First-principles data

non-crystalline Ga-Zn oxide of metal composition Ga:Zn = 1:1, O atom (bonded to 4 Zn; 2.82 Å from the defect) at an O vacancy holding one H (charge -1; as H on metal; the missing O was bonded to 2 Ga and 2 Zn; nearest metals Ga at 1.7 Å, Zn at 2.1 Å, Ga at 2.3 Å, Zn at 2.4 Å and Zn at 2.8 Å)
functional: r²SCAN
remark: not checked against measurements; a learned potential made the glass; it may ionize in a larger cell; metals trap two of the electrons; without the cell's charged background, about 0.2 eV higher per unit of positive charge; with the core hole its sign may differ
initial-state O 1s core-level binding energy shift relative to the O average in the defect-free film: -0.26 eV
initial-state O 1s core-level binding energy shift relative to the same atom in the defect-free structure: 0.06 eV